Simulation summary

With LDA, we obtain for MnBi$_{2}$Te$_{4}$ (#166) (under uniaxial strain of +1.5% in the [11$\bar{2}$0] direction) (remark: not the ground state) a magnetic moment per atom of 0.71 Bohr magnetons per atom.

Calculations on Ba2CuTeO6 (I4/mmm) with HSE06 yield a magnetic moment per atom of 0.10 Bohr magnetons per atom.